1. homogeneous gas reaction in which Rh(CH2CHCH2)(CO)2 oxidatively adds HCl to afford RhH(CH2CHCH2)Cl(CO)2: CCSD(T)//ωB97X-D3(BJ) (remark: the same calculation in ωB97M-V missed its lab check on transition metals' reaction enthalpies; the path may end in a higher isomer of the product) reaction enthalpy ΔH_r (298 K) -23.9 kJ mol⁻¹
2. gas-phase reaction tmeda → CH3N(CH3)CHCH2 + HN(CH3)2, tmeda: tetramethylethylenediamine: ωB97M-V//PBE0-D3(BJ) (remark: not checked against measurements) heat of reaction, ΔH, at 298 K 51.6 kJ mol⁻¹
3. the gas-phase reaction SiCl2I2 → SiCl2 + I2: RPBE//PBE0-D3(BJ) (remark: not checked against measurements) heat of reaction, ΔH, at 298 K 230.8 kJ mol⁻¹
4. the gas-phase reaction Si(iPr)F3 → SiHF3 + propene: ωB97M(2)//PBE0-D3(BJ) (remark: not checked against measurements) ΔrH(298 K) 128.3 kJ mol⁻¹
5. homogeneous gas reaction in which Ru(CO)4 oxidatively adds H2 to afford RuH2(CO)4: r2SCAN-D4//ωB97X-D3(BJ) (remark: the same calculation in ωB97M-V missed its lab check on transition metals' reaction enthalpies) reaction enthalpy ΔH_r (298 K) -105.6 kJ mol⁻¹
6. gas-phase reaction AlH2(NHMe) → AlH + MeNH2: r2SCAN-D4//PBE0-D3(BJ) (remark: not checked against measurements) ΔrH(298 K) 236.5 kJ mol⁻¹
7. the gas-phase reaction As(NHMe)3 → AsH(NHMe)2 + HN=CH2: CCSD(T)//PBE0-D3(BJ) (remark: not checked against measurements) ΔrH(298 K) 109.7 kJ mol⁻¹
8. gas-phase reaction ZrCp2Me2 + H2O → ZrCp2Me(OH) + CH4: PBE0-D3(BJ) (remark: not checked against measurements) ΔrH(298 K) -150.6 kJ mol⁻¹, reaction entropy ΔS_r (298 K, 1 bar) -8 J/(mol K)
9. gas-phase reaction SiCl3CH3 → SiCl2CH3 + Cl: rev-vdW-DF2//PBE0-D3(BJ) (remark: not checked against measurements) heat of reaction, ΔH, at 298 K 449.6 kJ mol⁻¹
10. gas-phase reaction WO2I2 → WOI2 + O: r2SCAN+rVV10//PBE0-D3(BJ) (remark: not checked against measurements) heat of reaction, ΔH, at 298 K 696.5 kJ mol⁻¹
11. gas-phase oxidative addition Ru(dmbd)(CO)2 + SiH2Cl2 → RuH(SiHCl2)(dmbd)(CO)2, dmbd: 2,3-dimethylbutadiene: PW6B95-D3(BJ)//ωB97X-D3(BJ) (remark: the same calculation in ωB97M-V missed its lab check on transition metals' reaction enthalpies; the bond is only partly broken in the product) reaction enthalpy ΔH_r (298 K) -118.2 kJ mol⁻¹
12. gas-phase reaction Al(CH3)ClI → AlCl + CH3I: RPBE//PBE0-D3(BJ) (remark: not checked against measurements) heat of reaction, ΔH, at 298 K 229.2 kJ mol⁻¹
13. the gas-phase reaction ZnH(OEt) → ZnH(OH) + C2H4: r2SCAN-D4//PBE0-D3(BJ) (remark: not checked against measurements) ΔrH(298 K) 56.4 kJ mol⁻¹
14. the gas-phase reaction SiMe2Cl2 + HF → SiMeFCl2 + CH4: PBE0-D3(BJ) ΔrH(298 K) -124.7 kJ mol⁻¹, reaction entropy ΔS_r (298 K, 1 bar) 1 J/(mol K)
15. gas-phase reaction InCl2(OtBu) → InCl2(OH) + Me2C=CH2: PBE0-D3(BJ) (remark: not checked against measurements) ΔrH(298 K) 68.8 kJ mol⁻¹, reaction entropy ΔS_r (298 K, 1 bar) 188 J/(mol K)
16. gas-phase conversion of SiH2Cl2 to SiHCl2NHC(CH3)3 via protonolysis by (CH3)3CNH2 with release of H2: r2SCAN-D4//ωB97X-D3(BJ) reaction enthalpy ΔH_r (298 K) -69.2 kJ mol⁻¹
17. gas-phase reaction MoOF4 + Si(OH)(OSiH3)3 → Mo(OSi(OSiH3)3)(OH)F4, second reactant: a molecular model of a lone silanol; surface modeled: silica: ωB97M-V//ωB97X-D3(BJ) (remark: not checked against measurements) reaction enthalpy ΔH_r (298 K) 15.7 kJ mol⁻¹, free enthalpy of reaction Δ_rG at 100 °C and 1 bar 91.6 kJ mol⁻¹, free enthalpy of reaction Δ_rG at 200 °C and 1 bar 112.1 kJ mol⁻¹, free enthalpy of reaction Δ_rG at 300 °C and 1 bar 132.3 kJ mol⁻¹, free enthalpy of reaction Δ_rG at 400 °C and 1 bar 152.4 kJ mol⁻¹
18. the gas-phase oxidative addition CuI + SiH2Cl2 → Cu(SiH2Cl)ClI: ωB97M-V//ωB97X-D3(BJ) (remark: this method missed its lab check on transition metals' reaction enthalpies; a species has a lower, rearranged form; a species is a high-lying triplet, not what would really form) reaction enthalpy ΔH_r (298 K) 202.4 kJ mol⁻¹, free enthalpy of reaction Δ_rG at 100 °C and 1 bar 248.5 kJ mol⁻¹, free enthalpy of reaction Δ_rG at 200 °C and 1 bar 261.8 kJ mol⁻¹, free enthalpy of reaction Δ_rG at 300 °C and 1 bar 275.2 kJ mol⁻¹, free enthalpy of reaction Δ_rG at 400 °C and 1 bar 288.5 kJ mol⁻¹
19. the gas-phase reaction HfI4 + Si(OSiH3)3 → HfI3 + SiI(OSiH3)3, second reactant: a molecular model of an E′ centre, which is a threefold Si with an unpaired electron; surface modeled: silica: CCSD(T)//ωB97X-D3(BJ) (remark: not checked against measurements; strong spin-orbit coupling is left out) reaction enthalpy ΔH_r (298 K) 11.1 kJ mol⁻¹
20. the gas-phase reaction SiI4 → SiI2 + I2: ωB97M(2)//PBE0-D3(BJ) (remark: not checked against measurements) heat of reaction, ΔH, at 298 K 280.5 kJ mol⁻¹
21. gas-phase reaction POCl3 + H2O → POCl2(OH) + HCl: CCSD(T)//PBE0-D3(BJ) (remark: not checked against measurements) ΔrH(298 K) -44.4 kJ mol⁻¹
22. the gas-phase oxidative addition Ir(hfac)(CO) + SiH4 → IrH(SiH3)(hfac)(CO), hfac: hexafluoroacetylacetonate: ωB97M-V//ωB97X-D3(BJ) (remark: this method missed its lab check on transition metals' reaction enthalpies) reaction enthalpy ΔH_r (298 K) -248.6 kJ mol⁻¹, free enthalpy of reaction Δ_rG at 100 °C and 1 bar -194.9 kJ mol⁻¹, free enthalpy of reaction Δ_rG at 200 °C and 1 bar -179.9 kJ mol⁻¹, free enthalpy of reaction Δ_rG at 300 °C and 1 bar -164.9 kJ mol⁻¹, free enthalpy of reaction Δ_rG at 400 °C and 1 bar -150.0 kJ mol⁻¹
23. gas-phase reaction Zr(NEtMe)4 + NH3 → Zr(NH2)(NEtMe)3 + HNEtMe: PBE0-D3(BJ) (remark: not checked against measurements) ΔrH(298 K) 3.7 kJ mol⁻¹, reaction entropy ΔS_r (298 K, 1 bar) 37 J/(mol K)
24. gas-phase reaction CH3CH2CH2N(CH3)CH3 → CH3N(CH2)CH3 + C2H5: r2SCAN-D4//PBE0-D3(BJ) (remark: not checked against measurements) heat of reaction, ΔH, at 298 K 295.5 kJ mol⁻¹